First-principles data

Q: What does r2SCAN meta-GGA give for Pb5SnS5Se (P3m1)?
A: The a-axis lattice constant is 4.229 Å and the length of lattice vector c is 20.78 Å.

Q: What does DFT (PBEsol) give for a silver-for-gold substitution (Ag$_\text{Au}$) (next to 12 Pd) in Au$_3$Pd$_8$ (C2/m) (1 out of 9)?
A: The DOS within ~0.4 eV of E$_F$ is 1.405 states/eV per atom.

Task: estimate the r2SCAN meta-GGA result for NbTaN (P$\bar{3}$m1).
Answer: heat of formation -0.92 eV/atom

Task: estimate the rSCAN result for Be$_2$Si$_2$As$_3$P (Pm) (remark: doubtful).
Answer: orientationally averaged effective hole mass (harmonic average) 0.430 m_0

Q: What does r2SCAN meta-GGA give for Cu$_3$Ge (P6$_3$/mmc) (remark: doubtful)?
A: The mean atomic volume is 12.4 Å3/atom.

Q: What does r2SCAN meta-GGA give for the (100) surface of CuNb2O6 (P-1) (3.6 Å film) (remark: not the ground state)?
A: The ionisation energy is 6.28 eV.

Q: What does HISS give for a (100)-oriented surface of Al$_5$Ni$_2$Nb (I4/mmm) (5.9 Å slab)?
A: The theoretical band gap is 0.00 eV.

Q: What does HSE06 hybrid DFT give for the neutral phosphorus self-interstitial (P$_\text{i}$) in Rh$_3$YP (I4mm) (25-atom simulation cell, with respect to the elemental phases) (remark: doubtful: it includes the strain energy of another functional's geometry)?
A: The formation energy E$_f$ is -0.23 eV.